La$_4$ZnIn (P4/mmm)
functional: r2SCAN
cell volume per atom: 31 Å³ per atom